{"formula": "LuCo₅P₃", "sg": "Pnma, no. 62", "xc": "DFT (r2SCAN)", "net spin moment [Bohr magnetons per atom]": 0.11}
{"formula": "Li₂H₄TeO₆", "sg": "C2/c, no. 15", "xc": "r2SCAN+rVV10", "mean atomic volume [A^3/atom]": 8.2}